Formula & Symmetry & Functional & V/N [Å³/atom] \\
\hline
Ag$_{2}$CuAuGa$_{8}$ & No. 139 & HSE06 & 18.7 \\